First-principles data

Within ωB97M-V/SMD//B3LYP-D4 with 12 explicit outer waters, [Ce(C$_8$H$_4$O$_4$)(H$_2$O)$_8$]⁺(aq) (tricapped trigonal prismatic, doublet, ligand bound by 1 carboxyl O; ligand, in any protonation state: phthalate) is found to have a net intrinsic atomic orbital charge of the outer-sphere water molecules of 0.18 e.

Within ωB97M-V/SMD//B3LYP-D4 with 12 explicit outer waters, the triply charged cation [Ce(C$_2$HO$_4$)(H$_2$O)$_8$]³⁺ in water (capped square antiprismatic, singlet, ligand bound by 1 carboxyl O, protonated at carboxyl O; ligand, in any protonation state: oxalate) is found to have a net intrinsic atomic orbital charge of the outer-sphere water molecules of 0.87 e.

Within ωB97M-V/SMD//B3LYP-D4 with 12 explicit outer waters, aqueous [Co(C7H5O2)(H2O)5]⁺ (octahedral, quartet, ligand bound by 1 carboxyl O; ligand, in any protonation state: benzoate) is found to have a net intrinsic atomic orbital charge of the outer-sphere water molecules of 0.28 e.

the triply charged cation [Cr(C$_2$H$_7$NO)(C$_2$H$_8$NO)(OH)(H$_2$O)$_2$]³⁺ in water (octahedral, quartet, ligand bound by 2 alcohol OH and 1 amine N, protonated at amine N and coordinated alcohol O ×2; ligand, in any protonation state: ethanolamine) was studied in ωB97M-V/SMD//B3LYP-D4 with 12 explicit outer waters, where its net intrinsic atomic orbital charge of the outer-sphere water molecules equals 0.62 e.

[Sc(C$_6$H$_4$O$_2$)$_2$(H$_2$O)$_2$]− in water (octahedral, singlet, ligand bound by 4 phenolic O; ligand, in any protonation state: catecholate) was studied in ωB97M-V/SMD//B3LYP-D4 with 12 explicit outer waters, where its net intrinsic atomic orbital charge of the outer-sphere water molecules equals -0.19 e.

Within ωB97M-V/SMD//B3LYP-D4 with 12 explicit outer waters, aqueous [TiCl2(OH)2(H2O)2]⁻ (octahedral, doublet) is found to have a net intrinsic atomic orbital charge of the outer-sphere water molecules of -0.15 e.

Within ωB97M-V/SMD//B3LYP-D4 with 12 explicit outer waters, aqueous [VO(C2HO4)(C2H2O4)(OH)(H2O)2]⁺ (octahedral, singlet, ligand bound by 2 carboxyl O, protonated at carboxyl O ×3; ligand, in any protonation state: oxalate) (remark: a species often fell apart among outer waters) is found to have a net intrinsic atomic orbital charge of the outer-sphere water molecules of 0.70 e.

Within ωB97M-V/SMD//B3LYP-D4 with 12 explicit outer waters, the aqueous species CeCl2(OH)(H2O)4⁺ (pentagonal-bipyramidal geometry, singlet state) is found to have a net intrinsic atomic orbital charge of the outer-sphere water molecules of 0.47 e.

aqueous [Co(C6H5N3)2(H2O)4]²⁺ (octahedral, quartet, ligand bound by 2 ring N, protonated at ring N ×2; ligand, in any protonation state: benzotriazole) was studied in ωB97M-V/SMD//B3LYP-D4 with 12 explicit outer waters, where its net intrinsic atomic orbital charge of the outer-sphere water molecules equals 0.45 e.

Within ωB97M-V/SMD//B3LYP-D4 with 12 explicit outer waters, aqueous [In(H2PO4)3(H2O)3] (octahedral, singlet, ligand bound by 3 phosphoryl O, protonated at phosphoryl O ×6; ligand, in any protonation state: phosphate) is found to have a net intrinsic atomic orbital charge of the outer-sphere water molecules of 0.42 e.

the [In(C$_3$H$_4$N$_2$)$_2$(OH)(H$_2$O)$_3$]²⁺ complex in water (octahedral, singlet, ligand bound by 2 ring N, protonated at ring N ×2; ligand, in any protonation state: imidazole) was studied in ωB97M-V/SMD//B3LYP-D4 with 12 explicit outer waters (remark: a structure keeps a stray imaginary mode), where its net intrinsic atomic orbital charge of the outer-sphere water molecules equals 0.43 e.

the Ca(C$_{10}$H$_{12}$N$_2$O$_8$)(H$_2$O)$_2$²⁻ ion in water solution (dodecahedral, singlet, ligand bound by 2 amine N and 4 carboxyl O; ligand, in any protonation state: ethylenediaminetetraacetate) was studied in ωB97M-V/SMD//B3LYP-D4 with 12 explicit outer waters, where its net intrinsic atomic orbital charge of the outer-sphere water molecules equals -0.53 e.